{"formula": "Sc₅Si₃(101̄0) deposited on LaZn₅(101̄0)", "xc": "r2SCAN+rVV10", "W_sep [J m⁻²]": 2.59, "minimum atom–atom distance between film and substrate [angstrom]": 2.37, "ΔΦ (film relative to the substrate) [eV]": -1.11}
{"formula": "R-3m Ti5Al2C3(0001) on Fm-3m NbC(100)", "xc": "r2SCAN+rVV10", "W_sep [J m⁻²]": 3.75, "minimum atom–atom distance between film and substrate [angstrom]": 2.23, "ΔΦ (film relative to the substrate) [eV]": 1.05}
{"formula": "Im-3m Mo(111) on P63/mmc WSe2(0001)", "xc": "r2SCAN+rVV10", "remark": "this method failed a lab check: work of separation", "W_sep [J m⁻²]": 1.07}
{"formula": "GaP(110) deposited on Si₃Ge(112) [diamond structure (110)], coincidence cell 3", "xc": "r2SCAN+rVV10", "W_sep [J m⁻²]": 1.92, "d_min across the interface [angstrom]": 2.29, "dipole at the interface [eV]": -0.13}
{"formula": "SrF₂(111) deposited on V₂O₅(001)", "xc": "r2SCAN+rVV10", "W_sep [J m⁻²]": 0.22, "minimum atom–atom distance between film and substrate [angstrom]": 2.71, "interfacial dipole energy [eV]": 0.27}
{"formula": "RuAl(110)–ZrSi(210) interface", "xc": "r2SCAN+rVV10", "remark": "this method failed its lab check", "W_sep [J m⁻²]": 3.62, "W_ad (capped at 2γ_metal) [J m⁻²]": 3.62, "contact angle θ [°]": 70}
{"formula": "PtSi(101) deposited on Ti₂GaN(101̄0)", "xc": "r2SCAN+rVV10", "W_sep [J m⁻²]": 2.07, "minimum atom–atom distance between film and substrate [angstrom]": 2.55, "ΔΦ (film relative to the substrate) [eV]": 1.08}
{"formula": "CuAu(101)–4H-type SiC(112̄0) interface", "xc": "r2SCAN+rVV10", "remark": "this method failed its lab check", "W_sep [J m⁻²]": 2.71, "W_ad (capped at 2γ_metal) [J m⁻²]": 2.71, "contact angle θ [°]": 22}
{"formula": "Co₂FeAl(100) deposited on ZrSi₂(010)", "xc": "r2SCAN+rVV10", "W_sep [J m⁻²]": 5.11, "minimum atom–atom distance between film and substrate [angstrom]": 2.15, "ΔΦ (film relative to the substrate) [eV]": -1.19}
{"formula": "LaRh(001) deposited on PtGeSe(010)", "xc": "r2SCAN+rVV10", "remark": "this method failed a lab check: work of separation", "W_sep [J m⁻²]": 1.83}
{"formula": "YSb(100) deposited on BAsO₄(100)", "xc": "r2SCAN+rVV10", "remark": "this method failed a lab check: work of separation", "W_sep [J m⁻²]": 0.45}
{"formula": "CuRhO₂(011̄2) deposited on MgO(100)", "xc": "r2SCAN+rVV10", "W_sep [J m⁻²]": 1.93, "minimum atom–atom distance between film and substrate [angstrom]": 1.97, "interfacial dipole energy [eV]": 1.48}
{"formula": "Fm-3m Co2MnSn(111) on P63/mmc C(0001)", "xc": "r2SCAN+rVV10", "W_sep [J m⁻²]": 1.22, "minimum atom–atom distance between film and substrate [angstrom]": 2.19, "ΔΦ (film relative to the substrate) [eV]": -0.26}
{"formula": "MoC(112̄0) deposited on A15 W(110)", "xc": "r2SCAN+rVV10", "W_sep [J m⁻²]": 5.49, "minimum atom–atom distance between film and substrate [angstrom]": 1.98, "ΔΦ (film relative to the substrate) [eV]": 0.21}
{"formula": "Ni(001) on LaInO3(100) (orthorhombic perovskite structure)", "xc": "r2SCAN+rVV10", "remark": "this method failed a lab check: a work of adhesion's change between two substrates", "W_sep [J m⁻²]": 2.05, "W_ad (capped at 2γ_metal) [J m⁻²]": 2.05, "contact angle θ [°]": 107}
{"formula": "Sb(0001)–SrVO₃(110) interface", "xc": "r2SCAN+rVV10", "W_sep [J m⁻²]": 0.40, "W_ad (capped at 2γ_metal) [J m⁻²]": 0.40, "metal–substrate distance [angstrom]": 2.46}